First-principles data

r2SCAN meta-GGA gives monoclinic Sr3Ga2Sn4 (space group C2/m, monoclinic) a L* value of 77, a CIELAB red-green coordinate a* of 1, a yellowness (b*) of -5 and a CIELAB chroma C* of 5. r2SCAN meta-GGA predicts that cubic YMgCuAu (space group F-43m, cubic) has a formation energy per atom of -0.49 eV/atom. r2SCAN+rVV10 shifted to the HSE06 gap predicts that triclinic PuPS4 (space group P-1, triclinic) has a zero-frequency electronic refractive index of 2.25, an electronic contribution to the dielectric constant of 5.05, an index of refraction n for 589 nm light of 2.34, an optical birefringence (λ → ∞) of 0.169, a birefringence Δn at 589 nm of 0.210 and an energy at which direct absorption first reaches 1 per micrometre of 2.73 eV. r2SCAN meta-GGA predicts that monoclinic Ag5TeO6 (space group C2/m, monoclinic) has a spectral reflectance R(λ) at 450 nm of 16 %, a spectral reflectance R(λ) at 550 nm of 17 %, a spectral reflectance R(λ) at 633 nm of 16 % and a spectral reflectance R(λ) at 650 nm of 15 %.